First-principles data

r2SCAN+rVV10 run on YInSe3 (Cmc21) finished: E_exfol = 15.7 meV/Å², non-dispersion part of the exfoliation energy = 3.36 meV/Å²